Q: What does PBE0-D3(BJ) on r²SCAN+rVV10 geometries give for one Cl2 molecule in vitreous Si<sub>4</sub>O<sub>5</sub>N<sub>2</sub> (deepest energy well in a single cell, centered 2.55 Å from the closest atom of the undisturbed matrix, with a closest contact of 2.80 Å between Cl and O) (remark: not checked against measurements; a learned potential made the glass; for the intact gas, which may also react with the glass)?
A: The gas insertion energy E<sub>ins</sub> (w.r.t. the free gas, negative for binding) is 0.06 eV.

Q: What does r²SCAN ΔSCF give for the N<sub>C</sub> defect in 4H-SiC [P6<sub>3</sub>mc, hexagonal] (4H polytype, charge +1, on the C site with 4 Si at 1.88 to 1.90 Å, atom: C with 4 Si at 1.86 to 1.91 Å, 3.1 Å from the defect) (remark: such values missed their lab check)?
A: The C 1s core-level shift relative to the same site in the perfect crystal is 0.50 eV, the C 1s core-level binding energy shift relative to the average over C sites in the perfect crystal is 0.53 eV, the C 1s initial-state CLS vs. the equivalent site in defect-free bulk is 0.50 eV and the core-hole screening component of the carbon 1s XPS chemical shift vs. the same crystallographic site in the defect-free crystal is 0.00 eV.